Formula & Symmetry & System & Theory & Result \\
\hline
Hg2ZnTe3 & C2 & +2% biaxial strain in the (100) plane & PET-OMat-S (machine-learned potential) & energy relative to the unstrained cell 1.636 meV/atom; mean in-plane stress, positive in tension 0.398 GPa \\
NaSrIn3P4 & P-43m & +2% biaxial strain in the (001) plane & r²SCAN & energy relative to the unstrained cell 4.795 meV/atom; mean in-plane stress, positive in tension 1.374 GPa \\
Mg3ZnO4 & Pm-3m & +0.8% biaxial strain in the (001) plane & LDA & energy relative to the unstrained cell 1.201 meV/atom; mean in-plane stress, positive in tension 2.515 GPa \\
Na$_{6}$O$_{8}$SnW & P2, monoclinic & +1.2% biaxial strain in the (001) plane & PBEsol & energy relative to the unstrained cell 1.946 meV/atom; mean in-plane stress, positive in tension 2.064 GPa \\
tausonite (STO) & - & +2% biaxial strain in the (001) plane & rigid-ion Morse (force field) & energy relative to the unstrained cell 7.254 meV/atom; mean in-plane stress, positive in tension 4.663 GPa \\
ordered AlTe$_{0.5}$Se$_{0.5}$ & P-6m2, hexagonal & +4.5% shear strain between [11-20] and [0001] & PET-MAD-S 1.6+D3(BJ) (machine-learned potential) & energy relative to the unstrained cell 1.327 meV/atom; shear stress 0.316 GPa \\
Ag2HfMoF12 & Cmmm & +1% uniaxial strain along [010] & rev-vdW-DF2 & energy relative to the unstrained cell 0.016 meV/atom; uniaxial stress, positive in tension 0.161 GPa \\
CdHgSTe & R3m, rhombohedral & +0.75% shear strain between [1-100] and [0001] & PBEsol & energy relative to the unstrained cell 0.060 meV/atom; shear stress 0.086 GPa \\